Calculated properties

PBEsol ΔSCF on r2SCAN+rVV10 geometries run on (101) surface of α-cristobalite SiO2 bearing 2.4 trimethylsiloxy and 2.4 OH groups per square nanometer, Cl atom (in BCl2; bonded to B; one of 2 alike) of reacted BCl3 (split into CH3BCl2 (with CH3 from the slab, with no bond to the surface) and Cl (on Si)), coverage = 0.61/nm2 (remark: its lab check passed, but had no case like this; one of several forms of this termination; other products may be lower) finished: binding energy E_b of the chlorine 2p3/2 level with respect to the vacuum level of the surface without adsorbates (calibrated to one measured line) = 205.05 eV
r2SCAN ΔSCF on r2SCAN+rVV10 geometries run on NH2/NH-terminated β-Si3N4(0001) with 6.0 NH2 nm⁻² and 6.0 NH nm⁻², Cl atom (bonded to Si; accepting an H bond from N; one of 2 alike) of intact adsorbed SiCl4, coverage = 0.67/nm2 (remark: its lab check passed, but had no case like this) finished: binding energy E_b of the chlorine 2p3/2 level with respect to the vacuum level of the surface without adsorbates (calibrated to one measured line) = 202.67 eV
r2SCAN ΔSCF on r2SCAN+rVV10 geometries run on HfO2(-111) (monoclinic, hydroxylated, 2.3 terminal OH nm⁻² + 2.3 bridging OH nm⁻²), Cl atom (in ClSi; bonded to Si, and to Hf of the surface) of reacted SiCl2 (split into ClSi (on Hf and O) and Cl (on Hf)), coverage = 0.76/nm2 (remark: its lab check passed, but had no case like this; other products may be lower) finished: binding energy E_b of the chlorine 2p3/2 level with respect to the vacuum level of the surface without adsorbates (calibrated to one measured line) = 204.28 eV
r2SCAN ΔSCF on r2SCAN+rVV10 geometries run on clean NiSi(010) surface (indexed in Pnma with b as the shortest axis), Cl atom (in C2H6ClSi; bonded to Si, and to Ni of the surface) of reacted SiMe2Cl2 (split into C2H6ClSi (on Ni and Si) and Cl (on Si)), coverage = 0.89/nm2 (remark: its lab check passed, but had no case like this; the thin slab distorts; the surface is metastable, as it has a lower form; other products may be lower) finished: binding energy E_b of the chlorine 2p3/2 level with respect to the Fermi energy after calibration to one experimental line = 199.39 eV